| Crystal | Space group | System | Theory | Result |
|---|---|---|---|---|
| Ta₂NbO₆ | P4₂/mnm, no. 136 | substitutional Sc on the Nb site (Sc_Nb), on 1 of 4 sublattice sites | r²SCAN | unit-cell parameter a 4.899 Å; cell parameter along the c axis 8.900 Å; avg. dopant–NN distance (6 neighbors) 2.134 Å; atomic volume change ΔΩ/Ω0 0.450 % |
| MgNiO₃ | Pnma, no. 62 | - | r²SCAN | unit-cell parameter a 5.105 Å; lattice constant b 7.071 Å; cell parameter along the c axis 4.858 Å; crystallographic density Dx 4.962 g/cc; mean NN distance 1.903 Å; shortest interatomic distance 1.863 Å |